DFT results

compound & system & functional & remark & titanium 2p3/2 electron binding energy below the Fermi level after calibration against a single experimental peak [eV] \\
\hline
TiN(111) with a mixed O/OH termination (O:OH = 2:1) filling all sites of the next N layer & surface Ti atom (bonded to 3 O, and to O and N of the adsorbate; 0.8 Å above the adsorbate-free surface's top heavy atom) beside intact adsorbed NO, coverage 1.08 per nm² & PBEsol ΔSCF on r2SCAN+rVV10 geometries & its lab check passed, but had no case like this; an idealized termination; its calibration, in a metal, may not carry over; a bond of the surface opens & 455.87 \\